First-principles data

1. alpha-B in R-3m, #166, uniaxial strain ∥ [11-20]: -0.75%: PET-OMAD-S (machine-learned potential) orientation-averaged phonon thermal conductivity at 300 K 120.0 W/(m·K), κL perpendicular to c at 300 K 104.5 W/(m·K), lattice contribution to the c-axis thermal conductivity at 300 K 150.9 W/(m·K), isotropic average of the lattice thermal conductivity tensor at 300 K in the absence of isotopic disorder 145.2 W/(m·K) [experiment: unstrained B (phase not stated): thermal conductivity 27 W/(m K) (crystalline), thermal conductivity 27 W/(m K) (300 K)]